transition state for Cl penetration into the Si-terminated IrSi(011) surface, b < a < c convention, Cl at 1.3 atoms/nm², between its ground-state site within 2.15 Å and that between 2.15 and 4.3 Å deep | rev-vdW-DF2 (remark: a whole plane shifted sideways, so it may depend on the slab's size; the saddle leads to a state with a displaced host atom) | ν⊥(Cl) (lower of two modes perpendicular to the path, fixed host) 222 cm⁻¹ | larger of the two chlorine normal-mode frequencies transverse to the reaction path with the host immobilized 242 cm⁻¹
the intermediate in the aqueous cleavage of the Si-O bond of Si(OH)3-OH by F⁻, 2 further explicit waters, etchant at 1 mol/L, associative path; at this point: adduct | ωB97M-V/SMD//B3LYP-D4 | Si-O Wiberg bond order (bond to the leaving group) 0.56 | q_IAO(central Si) 1.91 e | IAO charge on the leaving O -0.91 e | Wiberg bond index (WBI) for the new Si-F bond 0.46
non-crystalline In–Ga–Zn oxide with [In]:[Ga]:[Zn] = 1:4:1, Ga atom (neighbours O at 1.78, 1.93 and 2.11 Å; nearest metal Ga at 2.99 Å; 2.85 Å from the defect) with the most spin in its sphere at an O vacancy holding one H (charge 0; as H on metal; the missing O was bonded to 1 In and 2 Ga; nearest metals Ga at 1.7 Å, In at 2.2 Å, Ga at 2.9 Å, Ga at 3.2 Å and Ga at 3.6 Å) | LAK on r²SCAN geometries (remark: not checked against measurements; a learned potential made the glass; it may ionize in a larger cell; the isotropic part lacks core polarization; this form is never the stable one in HSE06) | Ga-69 isotropic HFCC 3311 MHz | smallest-magnitude ⁶⁹Ga A-tensor principal value 3252 MHz | principal ⁶⁹Ga hyperfine coupling constant of intermediate magnitude 3257 MHz | ⁶⁹Ga hyperfine tensor eigenvalue of greatest magnitude 3425 MHz
Ru2Si (Pnma), isolated [001] wire in vacuum, 0.58 nm in diameter,, Ru10Si5 per period, 15 atoms in total | PBEsol on rescaled r²SCAN geometries (remark: this method missed its lab check on elements' work functions; partly reconstructed from the ideal cut) | Φ 4.63 eV